Simulation summary

Calculations on Si dangling bond back-bonded to two Si and one O near the HfO2/Si(001) interface (0.4 Å into the Si from interface 1, the upper (001) face of Si against HfO2, total charge 0, reaction: Si• + HF → Si-F + H) with HISS (remark: one path at one site in one model; the released atom ends up bonded, not free; an end point may not be fully relaxed; more than one step, with one saddle converged; not checked against measurements) yield a reverse barrier of 1.26 eV. Calculations on the reaction O-SiH2(NHtBu)* + NH3 → O-SiH2(NH2)* + tBuNH2 (co-reactant's ligand exchange; following O-H* + SiH2(NHtBu)2 → O-SiH2(NHtBu)* + tBuNH2; the grafted Si is bonded to one O of the surface) on α-cristobalite SiO2(101) with 4.9 single Si-OH groups per nm² (1.63 nm² cell) with ωB97M-V//r2SCAN+rVV10 (remark: r2SCAN+rVV10 missed its lab check on barriers; a higher saddle may lie on the way; a lower path may exist; the by-product is still bonded) yield a reverse barrier (from the adsorbed products) of 0.29 eV. With HSE06-D3(BJ)//r2SCAN+rVV10 with a ωB97M-V cluster correction, we obtain for the etch step (*N)2(*NH)SiCl + H2O(g) → (*N)2SiCl(OH)···*NH2 (H2O adding across the Si-N back bond (to *NH)) on (0001) face of beta-Si3N4 carrying 6.0 NH2 and 6.0 NH groups per square nanometer (1.50 nm² cell) (remark: r2SCAN+rVV10 missed its lab check on barriers; other bonds change too; the product isn't quite the equation's) a reverse barrier of 2.55 eV. Calculations on the etch step Cl2(g) → Cl (on 1 Hf and 1 O) + Cl (on 2 Hf) (Cl2 breaking its Cl-Cl bond) on bare m-HfO2(001) surface (1.06 nm² cell) with r2SCAN+rVV10 (remark: not checked against measurements; a barrierless path may exist; a higher saddle may lie on the way; the saddle covers only a later part of the step; the saddle covers only part of the step; the saddle may be that of another motion; the surface is metastable, as it has a lower form) yield a reverse barrier of 0.47 eV. Calculations on a regular Hf-O bond near the interface of HfO2/nitrided SiO2 on Si(001) (1.1 Å into the amorphous SiO2 from interface 2, the first interface of SiO2 with HfO2, total charge 0, reaction: Hf-O + H2O → Hf-OH + H-O) with HSE06 (remark: one path at one site in one model; the end is hardly a minimum; no saddle lies above both ends; not checked against measurements) yield a reverse barrier of 0.00 eV. Calculations on an O vacancy near the interface of amorphous Al2O3 on β-Ga2O3(-201) (5.0 Å into the amorphous Al2O3 from interface 1, total charge +1, reaction: H in the O vacancy → the vacancy + H on a nearby anion) with HSE06 (remark: one path at one site in one model; not checked against measurements) yield a reverse barrier of 0.65 eV. Calculations on the reaction H* + H* → H2(g) (recombinative desorption) at facing atoms of two dimer rows (Si-H and Ge-H) on otherwise clean silicon (001)-(2×1) surface (2.36 nm² cell) with RPBE//r2SCAN+rVV10 (remark: r2SCAN+rVV10 missed its lab check on barriers; a bare dimer is flat rather than buckled in some state; a spin crossing wasn't calculated; a state with two lone dangling bonds may have a lower, spin-polarized form; its electronic state is in doubt) yield a reverse barrier (from the adsorbed products) of 0.41 eV. With HISS, we obtain for an interfacial Si dangling bond with two Si and one Ge neighbours at HfO2/SiO2 on Si0.5Ge0.5(001) coherently strained to Si (0.6 Å into the Si0.5Ge0.5 from interface 4, the lower (001) face of Si0.5Ge0.5 against SiO2, total charge 0, reaction: Si• + H2 → Si-H + H) (remark: one path at one site in one model; the released atom ends up bonded, not free; more than one step, with one saddle converged; the products have a lower arrangement; the same calculation in HSE06 missed its lab check) a reverse barrier of 0.77 eV. Calculations on a Si dangling bond (backed by three Si) near the interface of SiO2 on Si0.75Ge0.25(001) strained to Si (0.8 Å into the Si0.75Ge0.25 from interface 2, total charge 0, reaction: Si• + H2O → Si-OH + H) with r2SCAN+rVV10 (remark: one path at one site in one model; the bonds that change differ from those named; the released atom ends up bonded, not free; not checked against measurements) yield a reverse barrier of 0.93 eV. With rev-vdW-DF2//r2SCAN+rVV10, we obtain for the etch step (*Si)SiBr3 + HF(g) + H2O(g) → *SiH + H2O(g) + SiBr3F(g) (HF breaking the last Si-Si back bond, with H2O as the proton's relay) on Si(111):H with one H per top Si (1.15 nm² cell) (remark: r2SCAN+rVV10 missed its lab check on barriers; a higher saddle may lie on the way; the saddle covers only a later part of the step; the saddle covers only part of the step) a reverse barrier (from the adsorbed products) of 2.37 eV. Calculations on a regular Al-O bond near the interface of Al2O3 on Al0.25Ga0.75N(0001) (1.6 Å into the amorphous Al2O3 from interface 1, the Ga face, (0001), of Al0.25Ga0.75N against Al2O3, total charge 0, reaction: Al-O + H2 → Al-H + H-O) with r2SCAN+rVV10 (remark: one path at one site in one model; the end is hardly a minimum; not checked against measurements) yield a reverse barrier of 0.01 eV and a reaction energy (final less initial state) of 0.38 eV. Calculations on an O vacancy near the a-Al2O3/c-In2O3(001) (bixbyite) interface (7.2 Å into the bixbyite In2O3 from interface 2, total charge 0, reaction: the O vacancy + H2 → 2 H on its cations) with HSE06 (remark: one path at one site in one model; an end point may not be fully relaxed; not checked against measurements) yield a reverse barrier of 1.39 eV. With rev-vdW-DF2//r2SCAN+rVV10, we obtain for the reaction SiH3(NiPr2) → SiH3* + NiPr2* (dissociative adsorption) on O-precovered Ru(0001) (0.25 ML, hcp hollows, 2×2 overlayer) (1.01 nm² cell) (remark: r2SCAN+rVV10 missed its lab check on barriers; a barrierless path may exist; other bonds change too) a reverse barrier of 0.11 eV. Calculations on a Si dangling bond backed by two C and one N near the nitrided SiO2/4H-SiC(11-20) interface (0.6 Å into the 4H-SiC from interface 1, total charge 0, reaction: Si• + HF → Si-F + H) with r2SCAN (remark: one path at one site in one model; the products have a lower arrangement; not checked against measurements) yield a reverse barrier of 1.12 eV and a reaction energy (final less initial state) of -0.39 eV. With HSE06, we obtain for near-interface oxygen vacancy in a-HfO2/a-InGa3Zn2O8 (0.7 Å into the amorphous InGa3Zn2O8 from interface 1, total charge 0, reaction: the O vacancy + H2 → 2 H on its cations) (remark: one path at one site in one model; an end point may not be fully relaxed; may include a change elsewhere in the stack; the products have a lower arrangement; not checked against measurements) a reverse barrier of 0.45 eV and a reaction energy (final less initial state) of 0.99 eV. Calculations on the reaction SiH3* + H* → SiH2* + H2(g) (elimination from an adsorbed fragment; the group's H leaves with the other site's H) at the two atoms of one dimer (Ge-SiH3 and Ge-H) on otherwise H-covered Ge(001)-2×1 (2.56 nm² cell) with HSE06-D3(BJ)//r2SCAN+rVV10 (remark: not checked against measurements; a spin crossing wasn't calculated; the path's product lies well above the lowest) yield a reverse barrier (from the adsorbed products) of 0.11 eV. With r2SCAN, we obtain for non-defect O atom near the interface of a-InGaZnO4 with an a-Al2O3 overlayer (3.8 Å into the amorphous InGaZnO4 from interface 1, total charge +1, reaction: O-H → H on another O, sought towards the channel's middle) (remark: one path at one site in one model; not checked against measurements) a reverse barrier of 1.22 eV. With RPBE, we obtain for a Si dangling bond (backed by three Si, a model of the Pb1 centre) near the interface of Si4O5N2 on (001) silicon (1.0 Å into the Si from interface 2, total charge 0, reaction: Si-H → bare Si + H in a nearby bond) (remark: one path at one site in one model; the products have a lower arrangement; the same calculation in HSE06 missed its lab check) a reverse barrier of 0.24 eV and a reaction energy (final less initial state) of 1.98 eV. With r2SCAN, we obtain for a Si dangling bond (backed by two Si and one O) near the interface of SiO2 on Si(001) (1.2 Å into the Si from interface 1, total charge 0, reaction: Si• + H2O → Si-OH + H) (remark: one path at one site in one model; the released atom ends up bonded, not free; an end point may not be fully relaxed; more than one step, with one saddle converged; not checked against measurements) a reverse barrier of 1.29 eV. Calculations on a Ga dangling bond (back-bonds to two As and one O) near Al2O3 on In0.5Ga0.5As(001) with a cation-terminated surface (0.5 Å into the In0.5Ga0.5As from interface 2, the lower cation-terminated (001) face of In0.5Ga0.5As against Al2O3, total charge 0, reaction: Ga-H + H′2 → Ga-H′ + HH′) with HSE06 (remark: one path at one site in one model; not checked against measurements) yield a reverse barrier of 0.76 eV. Calculations on the etch step *Sr + *OH + HCl(g) → *Sr-Cl + H2O(g) (HCl turning OH into H2O, with its Cl going to Sr; once the site has reacted with 1 HCl) on tetragonal SrTiO3(001) (clean, SrO-terminated) (1.21 nm² cell) with RPBE//r2SCAN+rVV10 (remark: not checked against measurements; a barrierless path may exist; a higher saddle may lie on the way; the saddle covers only a later part of the step; the saddle covers only part of the step) yield a reverse barrier (from the adsorbed products) of 1.59 eV. With RPBE//r2SCAN+rVV10, we obtain for the etch step CCl4(g) → CCl3 (on 3 Cu) + Cl (on 3 Cu), where the CCl3 is held only through its Cl, with no bond from its C to the surface (CCl4 breaking its C-Cl bond) on clean Cu(111) surface (0.88 nm² cell) (remark: not checked against measurements; a far lower form of the product probably exists) a reverse barrier of 0.54 eV. Calculations on the etch step *AlCl + *OH + HCl(g) → *AlCl-Cl + H2O(g) (HCl turning OH into H2O) on chlorinated α-Al2O3(0001), with 5.1 terminal Cl and 5.1 bridging OH per nm² (1.37 nm² cell) with r2SCAN+rVV10 (remark: not checked against measurements; the product is barely a minimum) yield a reverse barrier (from the adsorbed products) of 0.00 eV. Calculations on the etch step *Mg + *OH + HCl(g) → *Mg-Cl + H2O(g) (HCl turning OH into H2O) on hydroxylated MgO(111), with 13.1 bridging OH per nm² (0.91 nm² cell) with HSE06-D3(BJ)//r2SCAN+rVV10 (remark: not checked against measurements; a barrierless path may exist; a higher saddle may lie on the way; the saddle covers only a later part of the step; the saddle covers only part of the step; the saddle may be that of another motion) yield a reverse barrier (from the adsorbed products) of 0.68 eV.